AlSi8As (space group R3m) by DFT-HSE06 → theoretical electronic band gap 0.51 eV
barium dimolybdate (space group Pa-3) by DFT-r2SCAN → rigidity modulus 6 GPa, elastic modulus 16 GPa
Pb7GeTe8 (space group Fm-3m) by DFT-HSE06 → theoretical electronic band gap 0.96 eV
TmAgPo2 (space group P-3m1) by r2SCAN+rVV10 → heat of formation -0.78 eV/atom
HfTi3Ir4GeSb3 (space group P-4m2) by a learned potential, harmonic, on a structure that the potential relaxed and DFT didn't → lowest zone-center optical phonon frequency (MLIP, imaginary shown as negative) 61 cm-1, highest Γ-point phonon frequency without LO-TO splitting (machine-learning potential) 297 cm-1, minimum phonon frequency over cell-doubling q-points with a machine-learned interatomic potential (negative values denote imaginary frequencies) 30 cm-1, frequency of the most unstable phonon mode with a machine-learned interatomic potential (negative, or 0 if all modes are stable) 0 cm-1, highest phonon wavenumber calculated with a machine-learning force field 299 cm-1, mean phonon frequency ⟨ω⟩ (MLIP) 173 cm-1
CdZnO2 (space group I-42d) by DFT-HSE06 → heat of formation -1.26 eV/atom
Sr6Sn2NF (space group Fm-3m) by DFT-HSE06 → theoretical direct gap E_g^dir 0.32 eV
LaPd2PtB (space group P4mm) by DFT-r2SCAN → heat of formation -0.81 eV/atom
Pt2Mo-type MoNi2 by DFT-r2SCAN → bulk modulus K 257 GPa
Fe3ScO6 (space group Ia-3) by DFT-r2SCAN → heat of formation -2.16 eV/atom
lutetium borate (space group P-62c) by DFT-r2SCAN → rigidity modulus 49 GPa, elastic modulus 128 GPa
Na7As (space group P4/mmm) by DFT-r2SCAN → theoretical electronic band gap 0.00 eV
HfPd2Ag3 (space group P4/nmm) by DFT-r2SCAN → bulk resistivity at room temperature 15.2 μΩ·cm
LiAl2PS2 (space group I-4m2), start: r²SCAN by GW (G0W0 from r2SCAN) → theoretical electronic band gap 3.89 eV
tin diselenide (space group Fd-3m) by DFT-HSE06 → theoretical electronic band gap 1.03 eV; vs observed: SnSe2 (phase not stated): band gap = 1.0 eV (single crystal, indirect, forbidden transitions, optical absorption)
CaZnGaSi5As2 (space group P-3m1) by DFT-HSE06 → theoretical electronic band gap 0.91 eV